Simulation summary

Q: What does DFT-LDA give for the Ge₅STe₄(010) surface [Cm, no. 8] (6.2 Å film) (remark: doubtful: it includes the strain energy of another functional's geometry)?
A: The γ_surf is 0.50 J m⁻².

Q: What does DFT (PBEsol) give for the (110) surface of In2PAs [I-42d] (4.2 Å film)?
A: The γ_surf is 0.51 J m⁻².

Q: What does r2SCAN+rVV10 give for the 6R-CaSi₂(11-20) surface (5.8 Å film) (remark: doubtful: it includes the strain energy of another functional's geometry)?
A: The γ_surf is 1.01 J m⁻².

Task: estimate the BLYP result for the half-Heusler ScPdSb(110) surface (8.9 Å film) (remark: doubtful: it includes the strain energy of another functional's geometry).
Answer: γ_surf 0.83 J m⁻²

Q: What does MS2 give for the (110) surface of rock-salt PbTe [Fm-3m] (11.6 Å film) (remark: doubtful: it includes the strain energy of another functional's geometry)?
A: The γ_surf is 0.42 J m⁻².

Q: What does MACE-MPA-0 (machine-learned potential) give for the ScTaPd₂Sn₂(11-20) surface [R3m, no. 160] (8.9 Å film)?
A: The γ_surf is 1.22 J m⁻².

Q: What does CHGNet 0.3.0 (machine-learned potential) give for the (11-20) surface of w-BN [P63mc] (5.1 Å film)?
A: The γ_surf is 1.26 J m⁻².

Task: estimate the DFT (PBE) result for the bcc Fe(001) surface [Im-3m, no. 229] (8.5 Å film).
Answer: γ_surf 2.53 J m⁻²
When Fe (α (bcc), Im-3m) is measured, the mean surface energy is 2.2 J/m².